Relaxed structures from a DFT study of a Ge dangling bond (backed by three O) near the interface of nitrided GeO2 on Ge(001)

They can include metastable forms and reference structures, such as a clean host or a free molecule. Learned potentials proposed many of the starting structures, and made any amorphous part.

A reaction's end (FGe125H4N8O56, net moment 1 μB), relaxed in r2SCAN:
194
Lattice="11.3532 0 0 0 11.3532 0 0.4159 -0.037 28.0251" pbc="T T T"
O 5.102 0.368 0.084
O 5.644 5.485 0.178
O 0.168 6.184 0.191
H 7.523 9.522 0.433
Ge 4.542 10.128 0.691
Ge 6.978 6.523 0.756
Ge 1.24 0.937 0.866
Ge 4.464 4.412 0.998
Ge 1.519 7.077 1.018
Ge 10.667 10.62 0.967
Ge 9.562 3.578 1.066
Ge 7.705 1.938 1.211
Ge 6.505 8.889 1.423
Ge 0.199 2.747 2.204
Ge 0.159 8.68 2.235
Ge 8.601 5.515 2.287
Ge 2.972 11.211 2.269
Ge 8.847 0.114 2.367
Ge 5.802 2.85 2.376
Ge 2.958 5.686 2.401
Ge 10.068 7.094 3.548
Ge 7.358 9.89 3.535
Ge 4.38 1.338 3.656
Ge 1.553 4.175 3.68
Ge 4.408 7.107 3.748
Ge 10.193 1.481 3.834
Ge 7.203 4.243 3.842
Ge 1.594 9.887 3.795
Ge 0.127 5.655 5.025
Ge 8.675 8.468 5.043
Ge 5.863 11.258 4.999
Ge 2.976 2.764 5.102
Ge 8.683 2.836 5.191
Ge 5.814 5.705 5.183
Ge 3.013 8.487 5.18
Ge 0.196 11.341 5.187
Ge 7.255 1.331 6.491
Ge 4.383 4.21 6.524
Ge 10.095 4.284 6.549
Ge 1.562 7.014 6.513
Ge 7.263 7.119 6.548
Ge 4.457 9.919 6.531
Ge 10.089 9.886 6.511
Ge 1.591 1.395 6.597
Ge 5.833 2.776 7.897
Ge 8.682 5.697 7.949
Ge 0.16 8.463 7.917
Ge 8.677 11.308 7.938
Ge 0.155 2.841 7.965
Ge 2.982 5.624 7.959
Ge 5.843 8.508 7.979
Ge 3.032 11.321 7.955
Ge 7.241 4.24 9.297
Ge 1.606 9.864 9.339
Ge 4.427 1.389 9.358
Ge 10.078 1.403 9.377
Ge 1.575 4.223 9.401
Ge 4.408 7.06 9.384
Ge 10.107 7.087 9.372
Ge 7.272 9.918 9.382
Ge 0.18 11.283 10.732
Ge 5.844 -0.013 10.768
Ge 3.009 2.785 10.78
Ge 8.633 2.872 10.757
Ge 5.848 5.623 10.771
Ge 0.17 5.677 10.784
Ge 2.999 8.476 10.831
Ge 8.686 8.492 10.78
Ge 1.607 1.314 12.161
Ge 7.189 1.467 12.167
Ge 4.428 4.197 12.193
Ge 10.055 4.311 12.175
Ge 7.278 7.06 12.186
Ge 4.472 9.914 12.214
Ge 10.123 9.885 12.185
Ge 1.568 7.044 12.264
Ge 8.669 0.049 13.444
Ge 11.464 2.773 13.419
Ge 3.032 5.58 13.618
Ge 5.896 8.47 13.622
Ge 5.763 2.793 13.708
Ge 8.687 5.745 13.695
Ge 11.467 8.444 13.692
Ge 3.068 11.315 13.651
Ge 10.042 1.442 14.872
Ge 1.509 4.077 14.862
Ge 7.344 10.02 14.912
Ge 7.274 4.228 15.006
Ge 4.463 7.034 15.014
Ge 1.629 9.871 14.998
Ge 4.369 1.36 15.248
Ge 9.984 7.194 15.305
Ge 11.555 0.074 16.167
Ge 0.326 5.671 16.25
Ge 2.746 8.116 16.348
Ge 8.718 2.849 16.351
Ge 6.024 5.775 16.42
Ge 2.512 2.533 16.515
Ge 9.039 9.259 16.517
Ge 5.956 11.261 16.495
O 1.689 6.732 16.562
O 7.255 6.984 16.933
N 1.216 1.312 17.201
H 9.645 3.687 17.224
N 10.438 10.312 17.202
O 4.922 10.158 17.442
Ge 7.22 1.579 17.774
O 11.523 4.75 17.792
O 5.685 2.458 18.046
N 2.953 3.615 18.001
O 5.389 5.246 17.988
O 3.146 8.217 18.06
N 8.045 9.39 18.113
Ge 7.305 7.77 18.517
Ge 4.685 3.768 18.605
Ge 4.517 9.024 18.719
Ge 11.09 9.613 18.794
O 1.366 10.241 18.823
Ge 1.537 0.64 18.857
Ge 1.55 4.448 18.855
O 11.193 7.869 18.86
O 5.71 7.847 19.175
O 3.192 0.949 19.299
N 8.18 1.129 19.328
Ge 8.419 10.624 19.475
O 1.885 5.993 19.596
O 8.352 6.895 19.569
O 8.505 4.035 19.809
O 0.374 0.957 20.119
O 10.008 10.169 20.073
Ge 0.48 6.871 20.163
O 1.007 3.571 20.255
O 4.118 9.701 20.262
O 4.804 3.792 20.352
Ge 3.903 0.009 20.611
Ge 8.429 2.458 20.635
Ge 8.858 5.586 20.573
O 7.202 10.111 20.622
O 5.391 0.877 20.824
O 10.576 5.813 20.797
Ge 11.615 2.324 21.186
Ge 5.37 2.523 21.427
O 1.094 7.883 21.433
O 9.909 2.413 21.595
O 7.084 2.684 21.782
O 2.845 0.097 21.98
O 8.033 5.665 22.123
Ge 7.381 9.985 22.334
O 8.209 8.482 22.596
O 1.19 2.24 22.682
O 4.177 2.576 22.731
O 5.713 7.255 22.941
Ge 2.771 1.529 22.982
F 5.792 10.053 22.983
O 8.286 11.293 23.048
Ge 7.435 6.998 23.079
Ge 1.489 7.465 23.078
O 1.591 5.688 23.269
O 3.058 8.133 23.476
O 11.538 8.318 23.898
Ge 4.473 7.353 24.165
O 4.168 5.659 24.541
O 2.954 0.907 24.595
Ge 2.499 5.178 24.718
Ge 8.556 -0.004 24.792
O 7.754 6.83 24.768
H 7.243 4.025 25.098
O 9.423 1.468 25.165
Ge 11.066 9.369 25.207
O 9.372 9.847 25.206
O 0.44 10.972 25.229
O 2.538 3.517 25.265
O 6.936 -0.031 25.511
N 8.185 4.129 25.454
O 10.42 5.849 25.603
O 4.903 8.183 25.652
Ge 2.037 0.029 25.801
Ge 8.676 5.811 25.828
O 1.831 6.354 25.825
O 5.057 2.122 26.016
O 2.6 9.766 26.126
Ge 8.906 2.719 26.308
Ge 3.425 2.604 26.532
Ge 11.631 6.644 26.559
O 11.315 8.376 26.638
Ge 6.282 1.066 26.726
Ge 3.886 8.865 26.923
N 2.28 1.252 27.137
O 10.201 3.41 27.292
N 7.722 1.903 27.425
O 8.474 6.596 27.379
H 10.474 10.339 27.623
O 3.687 3.719 27.867
O 3.151 7.572 27.871

A reaction's end (FGe125H4N8O56, net moment 1 μB), relaxed in r2SCAN:
194
Lattice="11.3532 0 0 0 11.3532 0 0.4159 -0.037 28.0251" pbc="T T T"
O 5.537 0.04 0.162
O 5.668 5.467 0.178
O 0.156 6.2 0.188
Ge 6.949 6.566 0.784
Ge 4.506 10.06 0.774
Ge 1.189 0.961 0.869
Ge 4.471 4.407 0.986
Ge 1.513 7.08 1.016
Ge 10.657 10.606 0.952
Ge 9.563 3.583 1.051
Ge 7.719 1.936 1.204
Ge 5.881 8.465 2.061
Ge 0.165 2.746 2.224
Ge 8.625 5.541 2.239
Ge 0.171 8.691 2.237
Ge 2.953 11.285 2.246
Ge 8.805 0.072 2.321
Ge 5.813 2.858 2.364
Ge 2.952 5.676 2.381
Ge 10.072 7.109 3.54
Ge 7.316 9.878 3.546
Ge 4.385 1.365 3.658
Ge 1.546 4.182 3.676
Ge 4.441 7.156 3.653
Ge 10.152 1.438 3.821
Ge 7.219 4.273 3.805
Ge 1.613 9.917 3.777
Ge 0.129 5.671 5.02
Ge 8.68 8.484 5.042
Ge 5.866 11.287 5.01
Ge 2.977 2.784 5.101
Ge 5.817 5.735 5.136
Ge 3.038 8.501 5.14
Ge 0.199 -0.008 5.179
Ge 8.677 2.847 5.168
Ge 7.253 1.363 6.491
Ge 4.396 4.246 6.495
Ge 10.097 4.29 6.529
Ge 1.582 7.04 6.483
Ge 7.262 7.128 6.531
Ge 4.461 9.929 6.52
Ge 10.099 9.895 6.508
Ge 1.591 1.408 6.584
Ge 5.829 2.807 7.885
Ge 2.987 5.642 7.941
Ge 8.68 5.701 7.929
Ge 0.176 8.47 7.902
Ge 3.03 11.329 7.941
Ge 8.68 11.324 7.926
Ge 0.155 2.852 7.954
Ge 5.847 8.518 7.968
Ge 4.428 1.404 9.339
Ge 7.244 4.254 9.291
Ge 10.112 7.093 9.349
Ge 1.609 9.875 9.331
Ge 10.082 1.415 9.368
Ge 1.581 4.237 9.381
Ge 4.412 7.072 9.373
Ge 7.277 9.93 9.368
Ge 8.634 2.881 10.749
Ge 0.181 11.293 10.724
Ge 5.846 0 10.75
Ge 3.009 2.795 10.765
Ge 5.85 5.635 10.762
Ge 0.17 5.684 10.766
Ge 3.002 8.486 10.822
Ge 8.693 8.5 10.763
Ge 1.61 1.326 12.152
Ge 7.19 1.475 12.157
Ge 4.431 4.203 12.181
Ge 10.058 4.318 12.164
Ge 1.567 7.053 12.247
Ge 7.282 7.071 12.174
Ge 4.478 9.925 12.201
Ge 10.124 9.894 12.176
Ge 8.666 0.054 13.438
Ge 11.465 2.781 13.413
Ge 3.029 5.586 13.598
Ge 5.898 8.478 13.611
Ge 3.074 11.325 13.64
Ge 5.764 2.798 13.701
Ge 8.688 5.75 13.683
Ge 11.472 8.452 13.68
Ge 10.042 1.448 14.865
Ge 1.515 4.085 14.853
Ge 7.344 10.021 14.908
Ge 7.276 4.232 15
Ge 4.458 7.035 14.994
Ge 1.639 9.878 14.987
Ge 4.374 1.363 15.247
Ge 9.987 7.198 15.286
Ge 11.559 0.076 16.153
Ge 0.334 5.686 16.232
Ge 8.719 2.853 16.348
Ge 2.758 8.126 16.345
Ge 6.01 5.776 16.405
Ge 2.513 2.538 16.51
Ge 9.044 9.255 16.503
Ge 5.962 11.261 16.5
O 1.689 6.751 16.56
O 7.21 7.02 16.896
N 1.218 1.315 17.191
H 9.648 3.695 17.213
N 10.448 10.304 17.179
O 4.936 10.169 17.469
Ge 7.226 1.578 17.777
O 11.523 4.763 17.769
O 5.687 2.455 18.044
N 2.947 3.611 18.007
O 5.383 5.243 17.977
O 3.17 8.213 18.056
N 8.065 9.377 18.103
Ge 7.306 7.767 18.499
Ge 4.685 3.765 18.602
Ge 4.531 9.023 18.734
Ge 1.545 0.635 18.843
Ge 1.537 4.452 18.844
Ge 11.094 9.611 18.776
O 1.373 10.236 18.797
O 11.194 7.867 18.855
O 5.724 7.845 19.192
O 3.2 0.94 19.29
N 8.181 1.115 19.327
O 8.367 6.816 19.468
Ge 8.419 10.607 19.482
O 1.869 5.989 19.602
O 8.541 4.002 19.81
O 0.402 0.945 20.122
O 10.025 10.178 20.056
O 0.926 3.588 20.221
Ge 0.467 6.876 20.169
O 4.109 9.693 20.279
O 4.808 3.777 20.351
Ge 3.89 0.005 20.615
Ge 8.441 2.43 20.64
Ge 8.847 5.57 20.557
O 7.202 10.065 20.601
O 5.387 0.856 20.84
O 10.552 5.853 20.84
Ge 11.616 2.317 21.178
Ge 5.382 2.509 21.425
O 1.117 7.894 21.419
O 9.914 2.369 21.609
O 7.093 2.667 21.782
O 2.824 0.112 21.98
O 7.945 5.638 22.07
Ge 7.348 9.895 22.345
O 8.358 8.418 22.471
O 1.212 2.28 22.662
O 4.199 2.574 22.74
Ge 2.778 1.545 22.979
Ge 7.48 7.023 23.031
O 5.769 7.464 22.955
O 8.349 11.271 22.956
Ge 1.514 7.485 23.062
O 1.651 5.711 23.254
O 3.065 8.186 23.484
F 5.08 10.714 23.802
O 11.542 8.302 23.892
Ge 4.504 7.44 24.162
H 5.771 10.986 24.416
O 4.219 5.737 24.522
O 2.898 0.989 24.623
Ge 8.609 0.038 24.683
Ge 2.559 5.214 24.706
O 7.745 6.848 24.729
O 9.397 1.546 25.087
O 2.633 3.551 25.242
H 7.168 4.085 25.243
Ge 11.065 9.372 25.181
O 9.378 9.889 25.189
O 0.438 10.975 25.192
O 6.941 0.026 25.386
N 8.116 4.194 25.583
O 10.365 5.865 25.67
O 4.915 8.238 25.675
Ge 2.015 0.048 25.8
O 1.823 6.342 25.819
Ge 8.62 5.891 25.878
O 2.597 9.796 26.145
O 5.024 1.929 26.158
Ge 8.907 2.745 26.3
Ge 3.408 2.583 26.537
Ge 11.631 6.655 26.553
O 11.318 8.389 26.618
Ge 6.348 0.964 26.787
Ge 3.874 8.885 26.941
N 2.231 1.27 27.143
O 10.23 3.378 27.28
N 7.782 1.841 27.408
O 8.344 6.802 27.357
H 10.482 10.329 27.6
O 3.703 3.723 27.841
O 3.128 7.573 27.849

A reaction's end (FGe125H4N8O56, net moment 1 μB), relaxed in r2SCAN:
194
Lattice="11.3532 0 0 0 11.3532 0 0.4159 -0.037 28.0251" pbc="T T T"
O 0.322 6.232 0.148
O 5.682 5.503 0.179
O 5.334 0.174 0.258
Ge 6.94 6.632 0.779
Ge 1.192 0.995 0.886
Ge 1.661 7.167 0.942
Ge 4.491 4.433 0.986
Ge 4.37 10.19 1.001
Ge 10.676 10.637 0.967
Ge 9.539 3.618 1.067
Ge 7.707 1.959 1.24
Ge 5.874 8.544 2.086
Ge 0.166 2.808 2.212
Ge 8.623 5.608 2.237
Ge 0.247 8.729 2.206
Ge 8.825 0.103 2.342
Ge 2.89 0.103 2.433
Ge 5.819 2.904 2.396
Ge 3.001 5.736 2.376
Ge 10.114 7.161 3.52
Ge 7.334 9.921 3.572
Ge 1.56 4.249 3.661
Ge 4.472 7.206 3.677
Ge 4.399 1.482 3.763
Ge 10.173 1.485 3.826
Ge 7.231 4.334 3.815
Ge 1.592 9.958 3.835
Ge 0.144 5.721 5.018
Ge 8.722 8.535 5.046
Ge 5.882 11.338 5.036
Ge 0.184 0.037 5.219
Ge 2.979 2.898 5.154
Ge 8.692 2.896 5.167
Ge 5.837 5.787 5.162
Ge 3.052 8.543 5.158
Ge 7.27 1.416 6.505
Ge 4.411 4.326 6.543
Ge 10.114 4.335 6.53
Ge 1.593 7.084 6.495
Ge 7.297 7.179 6.537
Ge 10.099 9.943 6.547
Ge 4.474 9.974 6.535
Ge 1.601 1.462 6.594
Ge 3.041 0.024 7.948
Ge 5.84 2.855 7.899
Ge 8.7 5.742 7.937
Ge 0.19 8.513 7.916
Ge 8.68 0.02 7.952
Ge 0.163 2.895 7.964
Ge 2.995 5.707 7.974
Ge 5.866 8.56 7.972
Ge 4.441 1.444 9.348
Ge 7.261 4.295 9.298
Ge 1.625 9.915 9.339
Ge 10.093 1.458 9.381
Ge 1.591 4.278 9.392
Ge 4.429 7.126 9.39
Ge 10.13 7.131 9.361
Ge 7.28 9.97 9.382
Ge 0.19 11.326 10.726
Ge 5.848 0.033 10.763
Ge 3.018 2.833 10.77
Ge 8.644 2.919 10.759
Ge 0.185 5.72 10.78
Ge 5.863 5.673 10.765
Ge 3.016 8.529 10.835
Ge 8.7 8.535 10.766
Ge 1.62 1.355 12.149
Ge 7.202 1.504 12.159
Ge 4.443 4.241 12.181
Ge 10.07 4.353 12.171
Ge 7.296 7.1 12.177
Ge 10.132 9.923 12.174
Ge 4.484 9.958 12.217
Ge 1.588 7.083 12.259
Ge 8.678 0.082 13.439
Ge 11.474 2.805 13.406
Ge 3.071 0 13.644
Ge 3.053 5.615 13.617
Ge 5.908 8.501 13.612
Ge 5.771 2.826 13.69
Ge 8.699 5.779 13.689
Ge 11.469 8.474 13.675
Ge 1.533 4.092 14.845
Ge 10.053 1.477 14.862
Ge 7.356 10.039 14.901
Ge 7.286 4.249 14.987
Ge 4.489 7.065 15.022
Ge 1.624 9.902 14.977
Ge 4.384 1.391 15.229
Ge 10 7.217 15.3
Ge 11.554 0.101 16.157
Ge 0.345 5.677 16.229
Ge 8.727 2.877 16.346
Ge 2.739 8.145 16.314
Ge 6.051 5.781 16.419
Ge 2.53 2.546 16.503
O 1.711 6.738 16.53
Ge 9.04 9.273 16.51
Ge 5.965 11.288 16.467
O 7.327 6.938 16.951
N 1.229 1.328 17.192
H 9.653 3.721 17.213
N 10.421 10.354 17.193
O 4.902 10.227 17.43
Ge 7.237 1.581 17.76
O 11.563 4.742 17.771
N 2.99 3.637 17.973
O 5.44 5.228 17.987
O 3.095 8.292 18.03
O 5.687 2.424 18.059
N 8.045 9.382 18.111
Ge 7.294 7.768 18.511
Ge 4.715 3.761 18.599
Ge 4.492 9.063 18.674
Ge 1.591 4.456 18.838
O 11.142 7.881 18.75
Ge 11.07 9.634 18.774
O 1.342 10.262 18.844
Ge 1.513 0.664 18.858
O 5.661 7.847 19.064
O 3.16 0.971 19.328
N 8.169 1.106 19.324
Ge 8.402 10.608 19.482
O 1.882 6.026 19.559
O 8.377 3.998 19.735
O 8.218 6.923 19.7
Ge 0.404 6.84 20.028
O 0.312 0.999 20.083
O 9.995 10.153 20.072
O 4.114 9.701 20.24
O 1.155 3.539 20.255
O 4.817 3.784 20.348
Ge 8.828 5.52 20.501
O 10.564 5.646 20.504
Ge 3.877 0.001 20.612
Ge 8.402 2.446 20.614
O 7.192 10.087 20.635
O 5.373 0.852 20.837
Ge 11.616 2.364 21.162
Ge 5.36 2.505 21.423
O 0.794 7.83 21.391
O 9.906 2.513 21.543
O 7.076 2.652 21.787
O 2.819 0.064 21.987
O 8.234 5.574 22.151
Ge 7.377 9.909 22.342
O 8.221 8.413 22.575
O 1.17 2.228 22.673
O 4.153 2.554 22.712
O 5.766 6.978 22.652
Ge 2.75 1.509 22.971
Ge 7.481 6.894 23.007
Ge 1.345 7.363 22.973
F 5.787 9.871 22.998
O 3.014 7.899 23.08
O 8.231 11.238 23.079
O 1.3 5.596 23.263
Ge 4.395 7.034 23.721
O 11.566 8.33 23.905
O 3.994 5.359 24.057
O 2.97 0.93 24.594
Ge 2.365 5.066 24.607
O 7.717 6.797 24.715
Ge 8.528 -0.019 24.817
O 9.336 1.502 25.138
H 7.205 4.101 25.227
Ge 11.109 9.387 25.208
O 9.421 9.868 25.219
O 2.452 3.47 25.326
O 4.797 7.707 25.267
O 0.523 10.96 25.283
N 8.143 4.197 25.598
O 6.937 11.242 25.586
O 10.39 5.902 25.704
O 1.886 6.335 25.731
Ge 2.141 -0.014 25.81
Ge 8.635 5.9 25.888
O 2.821 9.742 25.963
O 5.044 1.985 26.131
Ge 8.876 2.729 26.337
Ge 11.71 6.669 26.53
Ge 4.05 8.634 26.53
Ge 3.421 2.58 26.56
O 11.435 8.405 26.63
Ge 6.297 0.959 26.84
H 5.32 9.327 27.006
N 2.341 1.189 27.177
O 10.214 3.361 27.303
O 8.338 6.843 27.345
N 7.723 1.876 27.458
H 10.506 10.357 27.613
O 3.715 3.75 27.84
O 3.335 7.661 27.81

A reaction's end (FGe125H4N8O56, net moment 1 μB), relaxed in HSE06:
194
Lattice="11.3532 0 0 0 11.3532 0 0.4159 -0.037 28.0251" pbc="T T T"
O 5.554 0.027 0.17
O 5.663 5.476 0.216
O 0.157 6.225 0.212
Ge 6.952 6.566 0.797
Ge 4.523 10.056 0.783
Ge 1.194 0.955 0.87
Ge 4.478 4.41 1.016
Ge 1.511 7.093 1.04
Ge 10.662 10.602 0.972
Ge 9.563 3.576 1.074
Ge 7.715 1.938 1.22
Ge 5.888 8.46 2.074
Ge 0.171 2.736 2.233
Ge 2.96 11.282 2.248
Ge 8.804 0.072 2.33
Ge 8.63 5.542 2.25
Ge 0.172 8.695 2.268
Ge 5.817 2.864 2.389
Ge 2.952 5.682 2.395
Ge 10.071 7.11 3.555
Ge 7.318 9.876 3.554
Ge 4.382 1.365 3.667
Ge 1.544 4.182 3.683
Ge 4.445 7.159 3.666
Ge 10.153 1.436 3.827
Ge 7.227 4.278 3.819
Ge 1.621 9.924 3.79
Ge 0.127 5.671 5.026
Ge 5.866 11.287 5.013
Ge 2.975 2.787 5.107
Ge 5.818 5.738 5.145
Ge 3.044 8.504 5.15
Ge 8.679 8.486 5.053
Ge 0.201 -0.005 5.186
Ge 8.682 2.848 5.174
Ge 7.254 1.364 6.491
Ge 4.395 4.248 6.498
Ge 10.099 4.292 6.536
Ge 1.583 7.041 6.484
Ge 7.261 7.131 6.54
Ge 4.465 9.933 6.528
Ge 10.101 9.897 6.512
Ge 1.59 1.412 6.591
Ge 5.829 2.809 7.884
Ge 2.986 5.645 7.942
Ge 8.681 5.703 7.933
Ge 0.177 8.472 7.902
Ge 3.03 11.332 7.943
Ge 8.681 11.328 7.927
Ge 0.154 2.854 7.959
Ge 5.846 8.521 7.974
Ge 4.428 1.407 9.336
Ge 7.242 4.256 9.289
Ge 10.113 7.096 9.348
Ge 1.608 9.877 9.33
Ge 10.078 1.418 9.37
Ge 1.581 4.241 9.382
Ge 4.409 7.075 9.374
Ge 7.278 9.934 9.369
Ge 5.846 0.004 10.747
Ge 8.63 2.884 10.749
Ge 0.179 11.296 10.72
Ge 3.009 2.798 10.761
Ge 5.848 5.637 10.758
Ge 0.169 5.686 10.766
Ge 2.999 8.489 10.82
Ge 8.694 8.503 10.759
Ge 1.608 1.33 12.144
Ge 7.185 1.479 12.157
Ge 4.432 4.203 12.175
Ge 10.054 4.322 12.162
Ge 1.566 7.054 12.244
Ge 7.281 7.075 12.164
Ge 4.476 9.93 12.193
Ge 10.124 9.897 12.171
Ge 8.665 0.057 13.431
Ge 11.461 2.781 13.406
Ge 3.031 5.587 13.588
Ge 5.898 8.484 13.597
Ge 3.072 11.333 13.626
Ge 5.758 2.8 13.699
Ge 8.68 5.752 13.674
Ge 11.468 8.456 13.67
Ge 1.514 4.088 14.841
Ge 10.041 1.447 14.86
Ge 7.338 10.026 14.898
Ge 7.271 4.234 14.993
Ge 4.463 7.038 14.976
Ge 1.64 9.882 14.967
Ge 4.361 1.368 15.242
Ge 9.977 7.203 15.268
Ge 11.555 0.066 16.144
Ge 0.334 5.701 16.203
Ge 8.717 2.856 16.34
Ge 2.762 8.133 16.316
Ge 6.007 5.78 16.394
Ge 2.494 2.535 16.506
O 1.669 6.784 16.518
Ge 9.035 9.25 16.491
Ge 5.954 11.267 16.487
O 7.21 7.007 16.901
N 1.218 1.298 17.178
H 9.645 3.698 17.208
N 10.451 10.278 17.151
O 4.965 10.164 17.466
O 11.523 4.775 17.727
Ge 7.213 1.587 17.76
O 5.325 5.243 17.934
O 5.684 2.48 18.007
N 2.92 3.592 18.013
O 3.179 8.223 18.019
N 8.077 9.366 18.1
Ge 7.309 7.763 18.493
Ge 4.664 3.764 18.582
Ge 4.531 9.021 18.716
Ge 1.55 0.616 18.822
Ge 1.507 4.445 18.825
Ge 11.084 9.607 18.754
O 1.358 10.227 18.759
O 11.179 7.872 18.883
O 5.727 7.854 19.172
O 3.201 0.908 19.266
N 8.16 1.117 19.306
O 8.337 6.797 19.472
Ge 8.415 10.615 19.462
O 1.836 5.969 19.599
O 8.552 4.001 19.823
O 10.028 10.214 20.017
O 0.452 0.924 20.129
O 0.805 3.586 20.156
Ge 0.457 6.874 20.181
O 4.808 3.765 20.325
O 4.112 9.694 20.254
Ge 3.89 -0.001 20.6
Ge 8.435 2.423 20.622
Ge 8.839 5.57 20.563
O 7.232 10.082 20.612
O 5.372 0.864 20.821
O 10.531 5.878 20.854
Ge 11.607 2.303 21.155
Ge 5.376 2.509 21.409
O 1.13 7.866 21.434
O 9.908 2.316 21.578
O 7.085 2.659 21.754
O 2.839 0.112 21.97
O 7.936 5.642 22.069
Ge 7.374 9.893 22.347
O 8.357 8.408 22.474
O 1.231 2.297 22.613
O 4.192 2.57 22.714
Ge 2.777 1.542 22.962
Ge 7.484 7.018 23.038
O 5.777 7.449 22.982
O 8.355 11.256 22.991
Ge 1.521 7.478 23.076
O 1.65 5.712 23.296
O 3.073 8.162 23.497
F 5.113 10.726 23.823
O 11.565 8.313 23.901
Ge 4.509 7.428 24.177
H 5.794 10.99 24.439
O 4.216 5.732 24.534
O 2.875 1.004 24.605
Ge 8.615 0.033 24.711
Ge 2.564 5.211 24.734
O 7.779 6.838 24.724
O 9.391 1.539 25.123
H 7.212 4.088 25.191
Ge 11.079 9.375 25.188
O 9.399 9.896 25.21
O 0.455 10.968 25.21
O 2.65 3.56 25.285
O 6.957 0.027 25.417
N 8.129 4.197 25.599
O 10.371 5.878 25.707
O 4.904 8.218 25.692
Ge 2.026 0.063 25.799
Ge 8.63 5.891 25.89
O 1.828 6.321 25.854
O 2.647 9.834 26.146
O 5.011 1.9 26.183
Ge 8.904 2.748 26.321
Ge 3.415 2.584 26.568
Ge 11.642 6.661 26.576
O 11.343 8.392 26.615
Ge 6.353 0.965 26.807
Ge 3.881 8.89 26.952
N 2.23 1.275 27.149
O 10.215 3.381 27.308
N 7.769 1.863 27.428
O 8.323 6.796 27.361
H 10.489 10.294 27.625
O 3.728 3.695 27.882
O 3.1 7.619 27.874
